Simulation summary

* bare α-Al2O3(0001), surface O atom (bonded to 3 Al, and to Si of the adsorbate; level with the adsorbate-free surface's top heavy atom) beside intact adsorbed SiH2, coverage 0.73 per nm²: r2SCAN+rVV10 (remark: at best metastable, as a reacted form is lower) shortest bond length O-Al 1.87 Å, longest bond length O-Al 2.03 Å, bond length O-Si (to the adsorbate) 1.81 Å